First-principles data

Within r²SCAN+rVV10, triclinic NaC4 [P-1] is found to have a D_calc of 1.59 g/cm³, an energy above the convex hull of competing phases of 11 meV/atom, a cohesive energy of the solid of 6.38 eV per atom and a DOS at EF of 0.16 per eV per atom.
Within r2SCAN, cubic Hf6PtPb [Pm-3] is found to have an E_form of -0.3 eV per atom.
The (20-23) surface of hexagonal NiSe [P63/mmc] was studied in r2SCAN, where its surface energy γ equals 0.7 J/m².
Within r2SCAN, rhombohedral Al3B5 [R-3m] is found to have an E_form of 0.1 eV per atom.
Within a thermal average over PBEsol's bands (fitted to HSE06's), Th3P4-type Ti3N4 (carriers: electrons) is found to have a m*_cond (electrons) of 0.45 m0.
hexagonal SrBrF3 [P-6m2] was studied in PBE0, where its cell volume per atom equals 20 A^3/atom.
hexagonal Mg2Ti3O8 [P63mc] was studied in r²SCANh, where its total magnetic moment per atom equals 0.0 μB per atom.
Li2Ti2NiPdIn2 [P-4m2] (temperature: 600, bands: hse06, carriers: holes, doping: 19) was studied in strained cells' stresses (r²SCAN), where its input longitudinal modulus for the AMSET calculation equals 198 GPa.